DFT results

Calculations on Mo₂TiS₂Se₄ (space group P3m1, no. 156) (uniaxial [11̄00] strain of -1%) with r²SCAN+D3(BJ) yield a strain averaged over the two transverse directions of 0.196 %.
With r2SCAN, we obtain for Fe₂YGeP (space group I4mm, no. 107) (uniaxial [110] strain of -2.4%) a strain averaged over the two transverse directions of 0.645 %.
With r2SCAN, we obtain for trirutile Ta₂CuO₆ (uniaxial [110] strain of -4.5%) a strain averaged over the two transverse directions of 1.335 %.
Calculations on PuAl3 (space group R-3m) (+2.4% uniaxial strain along [11-20]) with PBEsol (remark: not the ground state) yield a strain averaged over the two transverse directions of -0.618 %.